{"formula": "monoclinic Co5B2", "sg": "C2/c, monoclinic", "xc": "GGA-PBEsol", "density [g/cm³]": 8.450, "mean distance to the nearest neighbour [Å]": 1.999, "lattice constant a [Å]": 11.18, "lattice constant b [Å]": 4.383, "lattice constant c [Å]": 5.118, "β of the conventional cell [°]": 97.64}
{"formula": "orthorhombic Cu2HgSnTe4", "sg": "Ama2, orthorhombic", "xc": "r²SCAN", "density [g/cm³]": 6.564, "mean distance to the nearest neighbour [Å]": 2.644, "lattice constant a [Å]": 8.764, "lattice constant b [Å]": 8.831, "lattice constant c [Å]": 12.51, "expt.": "Cu2HgSnTe4 (tetragonal, I-42m): density 6.81 g/cm³ (calculated from X-ray cell)"}
{"formula": "monoclinic Sn4S6TeSe", "sg": "Pm, monoclinic", "xc": "r²SCAN+D3(BJ)", "density [g/cm³]": 4.700, "mean distance to the nearest neighbour [Å]": 2.555, "lattice constant a [Å]": 6.545, "lattice constant b [Å]": 3.704, "lattice constant c [Å]": 12.74, "β of the conventional cell [°]": 91.78}
{"formula": "Ni3AgCu2In2", "sg": "R3m", "xc": "r²SCAN", "density [g/cm³]": 9.586, "mean distance to the nearest neighbour [Å]": 2.550, "lattice constant a [Å]": 4.272, "lattice constant c [Å]": 21.07, "mean distance from the In site to its 14 nearest neighbours [Å]": 2.796}
{"formula": "tetragonal ScIrCo2", "sg": "P4/mmm, tetragonal", "xc": "r²SCAN", "remark": "doubtful: a missing or small moment may come from starting with too little spin, or none", "density [g/cm³]": 11.23, "mean distance to the nearest neighbour [Å]": 2.637, "lattice constant a [Å]": 3.774, "lattice constant c [Å]": 3.686, "mean distance from the Co site to its 12 nearest neighbours [Å]": 2.648}
{"formula": "hexagonal TaCu2Al", "sg": "P6_3/mmc, hexagonal", "xc": "r²SCAN", "density [g/cm³]": 9.884, "mean distance to the nearest neighbour [Å]": 2.510, "lattice constant a [Å]": 4.078, "lattice constant c [Å]": 7.817, "mean distance from the Ta site to its 8 nearest neighbours [Å]": 2.662}
{"formula": "monoclinic RbIBr", "sg": "Cm, monoclinic", "xc": "GGA-PBEsol", "density [g/cm³]": 3.628, "mean distance to the nearest neighbour [Å]": 3.073, "lattice constant a [Å]": 19.82, "lattice constant b [Å]": 6.608, "lattice constant c [Å]": 9.164, "β of the conventional cell [°]": 116.9}
{"formula": "orthorhombic LaCrB4", "sg": "Cmmm, orthorhombic", "xc": "r²SCAN", "density [g/cm³]": 5.911, "mean distance to the nearest neighbour [Å]": 1.989, "lattice constant a [Å]": 7.739, "lattice constant b [Å]": 9.501, "lattice constant c [Å]": 3.578, "mean distance from the La site to its 14 nearest neighbours [Å]": 2.842}
{"formula": "InAl4N2As3", "sg": "R3m", "xc": "r²SCAN", "density [g/cm³]": 4.286, "mean distance to the nearest neighbour [Å]": 2.206, "lattice constant a [Å]": 3.689, "lattice constant c [Å]": 46.89, "mean distance from the Al site to its first shell of neighbours [Å]": 2.292}
{"formula": "tetragonal LiLa2AuO2S2", "sg": "P-4m2, tetragonal", "xc": "GGA-PBEsol", "density [g/cm³]": 6.910, "mean distance to the nearest neighbour [Å]": 2.442, "lattice constant a [Å]": 4.012, "lattice constant c [Å]": 8.625, "mean distance from the S site to its 4 nearest neighbours [Å]": 2.531}
{"formula": "rhombohedral Mn2SbBi", "sg": "R-3m, rhombohedral", "xc": "r²SCAN", "density [g/cm³]": 7.779, "mean distance to the nearest neighbour [Å]": 2.841, "lattice constant a [Å]": 4.059, "lattice constant c [Å]": 19.77, "mean distance from the Mn site to its 6 nearest neighbours [Å]": 2.866}
{"formula": "hexagonal Ti2CoAl3", "sg": "P6_3/mmc, hexagonal", "xc": "r²SCAN", "density [g/cm³]": 4.428, "mean distance to the nearest neighbour [Å]": 2.592, "lattice constant a [Å]": 5.094, "lattice constant c [Å]": 7.863, "mean distance from the Co site to its 6 nearest neighbours [Å]": 2.454}
{"formula": "Be2Hg2Se3Te", "sg": "Cm", "xc": "GGA-PBEsol", "density [g/cm³]": 6.819, "mean distance to the nearest neighbour [Å]": 2.387, "lattice constant a [Å]": 6.956, "lattice constant b [Å]": 4.017, "lattice constant c [Å]": 13.86, "β of the conventional cell [°]": 99.72}
{"formula": "orthorhombic Ta4WCr3N4", "sg": "Amm2, orthorhombic", "xc": "r²SCAN", "density [g/cm³]": 13.62, "mean distance to the nearest neighbour [Å]": 2.120, "lattice constant a [Å]": 3.021, "lattice constant b [Å]": 6.031, "lattice constant c [Å]": 14.98, "mean distance from the Ta site to its 5 nearest neighbours [Å]": 2.190}
{"formula": "tetragonal AuTlTe2", "sg": "I-42d, tetragonal", "xc": "GGA-PBEsol", "density [g/cm³]": 8.105, "mean distance to the nearest neighbour [Å]": 2.750, "lattice constant a [Å]": 6.433, "lattice constant c [Å]": 13.00, "mean distance from the Au site to its 4 nearest neighbours [Å]": 2.702}
{"formula": "rhombohedral Co2CuSi2", "sg": "R3m, rhombohedral", "xc": "GGA-PBEsol", "density [g/cm³]": 7.275, "mean distance to the nearest neighbour [Å]": 2.304, "lattice constant a [Å]": 3.812, "lattice constant c [Å]": 12.93, "mean distance from the Cu site to its 14 nearest neighbours [Å]": 2.605}
{"formula": "monoclinic Ca2Al3Ga5", "sg": "P2, monoclinic", "xc": "r²SCAN", "density [g/cm³]": 4.173, "mean distance to the nearest neighbour [Å]": 2.684, "lattice constant a [Å]": 6.123, "lattice constant b [Å]": 6.119, "lattice constant c [Å]": 6.134, "β of the conventional cell [°]": 118.1}
{"formula": "cubic Ag2CaGe", "sg": "Fm-3m, cubic", "xc": "r²SCAN", "density [g/cm³]": 6.886, "mean distance to the nearest neighbour [Å]": 2.952, "lattice constant a [Å]": 6.817, "mean distance from the Ag site to its 8 nearest neighbours [Å]": 2.952}
{"formula": "trigonal Ni2PdIn2", "sg": "P3m1, trigonal", "xc": "GGA-PBEsol", "density [g/cm³]": 9.332, "mean distance to the nearest neighbour [Å]": 2.532, "lattice constant a [Å]": 4.230, "lattice constant c [Å]": 5.206, "mean distance from the Pd site to its 11 nearest neighbours [Å]": 2.768}
{"formula": "rhombohedral Sr2PtCd", "sg": "R3m, rhombohedral", "xc": "r²SCAN", "density [g/cm³]": 5.521, "mean distance to the nearest neighbour [Å]": 3.009, "lattice constant a [Å]": 4.670, "lattice constant c [Å]": 23.06, "mean distance from the Cd site to its 3 nearest neighbours [Å]": 2.696}
{"formula": "trigonal MnNiTe2O8", "sg": "P-3m1, trigonal", "xc": "HSE", "remark": "doubtful: the run may have ended in a false, metastable or unconverged electronic or spin state", "density [g/cm³]": 5.218, "mean distance to the nearest neighbour [Å]": 1.831, "lattice constant a [Å]": 6.017, "lattice constant c [Å]": 5.044, "mean distance from the Te site to its 4 nearest neighbours [Å]": 2.008}
{"formula": "orthorhombic Ge3SnS2Se2", "sg": "Pmm2, orthorhombic", "xc": "r²SCAN", "density [g/cm³]": 4.976, "mean distance to the nearest neighbour [Å]": 2.584, "lattice constant a [Å]": 3.846, "lattice constant b [Å]": 5.664, "lattice constant c [Å]": 8.559, "mean distance from the Ge site to its 6 nearest neighbours [Å]": 2.865}
{"formula": "monoclinic Ni6PtPd", "sg": "Cm, monoclinic", "xc": "GGA-PBEsol", "density [g/cm³]": 11.69, "mean distance to the nearest neighbour [Å]": 2.535, "lattice constant a [Å]": 10.17, "lattice constant b [Å]": 7.189, "lattice constant c [Å]": 8.035, "β of the conventional cell [°]": 108.5}
{"formula": "tetragonal CuBaOH", "sg": "P4/nmm, tetragonal", "xc": "r²SCAN", "density [g/cm³]": 6.356, "mean distance to the nearest neighbour [Å]": 2.174, "lattice constant a [Å]": 3.784, "lattice constant c [Å]": 7.949, "mean distance from the Cu site to its 5 nearest neighbours [Å]": 1.991}
{"formula": "tetragonal Sc4TiCd5", "sg": "P4/mmm, tetragonal", "xc": "r²SCAN", "density [g/cm³]": 6.176, "mean distance to the nearest neighbour [Å]": 3.011, "lattice constant a [Å]": 3.521, "lattice constant c [Å]": 17.13, "mean distance from the Ti site to its 8 nearest neighbours [Å]": 2.946}
{"formula": "Tl2VSCl5", "sg": "I4mm", "xc": "HSE", "density [g/cm³]": 4.621, "mean distance to the nearest neighbour [Å]": 2.522, "lattice constant a [Å]": 6.889, "lattice constant c [Å]": 10.13, "mean distance from the V site to its 6 nearest neighbours [Å]": 2.295}
{"formula": "orthorhombic In7N3P3As", "sg": "Imm2, orthorhombic", "xc": "r²SCAN", "density [g/cm³]": 5.674, "mean distance to the nearest neighbour [Å]": 2.362, "lattice constant a [Å]": 3.957, "lattice constant b [Å]": 3.958, "lattice constant c [Å]": 37.88, "mean distance from the In site to its first shell of neighbours [Å]": 2.393}
{"formula": "hexagonal LaTiO3", "sg": "P6_3/mmc, hexagonal", "xc": "GGA-PBEsol", "density [g/cm³]": 5.586, "mean distance to the nearest neighbour [Å]": 2.045, "lattice constant a [Å]": 3.723, "lattice constant c [Å]": 11.63, "mean distance from the La site to its 6 nearest neighbours [Å]": 2.373}
{"formula": "rhombohedral CaPdCl6", "sg": "R-3m, rhombohedral", "xc": "r²SCAN+D3(BJ)", "density [g/cm³]": 2.663, "mean distance to the nearest neighbour [Å]": 2.383, "lattice constant c [Å]": 6.791, "mean distance from the Ca site to its 6 nearest neighbours [Å]": 2.766}
{"formula": "trigonal InGaNSb", "sg": "P3m1, trigonal", "xc": "r²SCAN", "density [g/cm³]": 6.401, "mean distance to the nearest neighbour [Å]": 2.360, "lattice constant a [Å]": 3.432, "lattice constant c [Å]": 16.29, "mean distance from the Ga site to its first shell of neighbours [Å]": 2.031}
{"formula": "tetragonal Hf3Mn3Ru4Ir2", "sg": "P4/mmm, tetragonal", "xc": "r²SCAN", "density [g/cm³]": 13.37, "mean distance to the nearest neighbour [Å]": 2.708, "lattice constant a [Å]": 4.379, "lattice constant c [Å]": 9.644, "mean distance from the Mn site to its 8 nearest neighbours [Å]": 2.716}
{"formula": "orthorhombic Cs2Na2HfS4", "sg": "C222, orthorhombic", "xc": "HSE", "density [g/cm³]": 3.272, "mean distance to the nearest neighbour [Å]": 2.764, "lattice constant a [Å]": 6.670, "lattice constant b [Å]": 14.16, "lattice constant c [Å]": 6.647, "mean distance from the S site to its 3 nearest neighbours [Å]": 2.642}